Computed values

At the r²SCAN+SOC level, the (010) Ti2IrSi2 surface [C2/m] (3.9 Å film) shows a density of states within about 0.2 eV of the Fermi level of 0.940 states/eV per atom. According to PET-OMat-S (machine-learned potential), a neutral silver antisite on the gallium site (Ag_Ga) in BaMg2AgGa [I4mm] (25-atom cell, from the pure elements) (remark: doubtful: it relaxed to a cell whose proportions differ from the given one's by over 8%) has a formation energy of 0.0 eV. At the PET-MAD-S 1.6 (machine-learned potential) level, the (001) SrMg2Pt surface [Cmcm] (8.1 Å film) shows a surface energy of 0.7 J/m². According to PBEsol, aluminum incorporated on the boron sublattice (Al_B) in AlB2-type zirconium diboride (1 in 16) has a density of states within about 0.4 eV of the Fermi level of 0.110 states/eV per atom. At the AM05 level, Mo7CrN8 [P3m1] (remark: doubtful: it includes the strain energy of another functional's geometry) shows a formation energy of -0.5 eV per atom. According to MVS, a neutral vacant fluorine site (Vac_F) in KCdCO3F [P-6c2] (42-atom cell) has a net spin moment of the cell of 1.01 μB and a largest spin moment on one atom of 0.093 μB. According to HSE06, the (11-20) lithium antimonate surface [R-3c] (7.8 Å film) has an ionization potential of 8.5 eV. At the PBEsol level, a neutral vacant yttrium site (Vac_Y) (6-fold site) in Y3Zr2N4 [P-3m1] (36-atom cell) shows a density of states within about 0.4 eV of the Fermi level of 0.460 states/eV per atom. At the HSE06 level, the (11-20) surface of AlBN2 [R3m] (7.1 Å film) shows a mean distance to the nearest neighbour of 1.588 Å, a distance between the film's outermost nuclei of 5.942 Å and a shortest distance between two atoms of 1.450 Å. At the HSE06 level, the (10-10) surface of La2CrAl3 [P63/mmc] (14.8 Å film) shows a density of states within about 0.2 eV of the Fermi level of 0.442 states/eV per atom, a spin polarisation near the Fermi level of 4.75 % and a largest spin moment on one atom of 3.972 μB. According to HSE06, tellurium incorporated on the selenium sublattice (Te_Se) in La2OSe2 [Ibam] (1 in 12) has a calculated widest gap near the Fermi level of 1.352 eV and a calculated gap between filled and empty levels of 1.352 eV. According to vdW-DF-cx, rhodium incorporated on the cobalt sublattice (Rh_Co) in a sheet of AuCoF6 (1 in 4) has an electron affinity of 7.5 eV.